## SnAuNi$_{2}$ in P4/mmm
DFT (PBE) results
lattice parameter a: 4.145 angstrom
length of lattice vector c: 3.481 angstrom

## ordered Sb$_{2}$Se$_{1.5}$Te$_{1.5}$ in C2/m
rev-vdW-DF2 results
lattice parameter a: 19.81 angstrom
lattice constant b: 4.190 angstrom
length of lattice vector c: 7.261 angstrom
lattice parameter β (conventional cell): 96.62 deg

## PtIrSi$_{2}$ in Pmc2$_{1}$, (010) surface plane, 18.1 Å film
DFT (PBEsol) results
theoretical bandgap energy: 0.0 eV

## ZnCdSeTe in Cm
DFT (PBEsol) results
theoretical energy separation between the highest filled and lowest empty states: 0.157 eV